Simulation summary

HSE run on C₁₂H₁₄N₄NiO₆ (space group P1̄) finished: theoretical min. direct gap = 3.50 eV
HSE run on Cl₂NpSe₂ (space group C2/m) finished: theoretical min. direct gap = 1.33 eV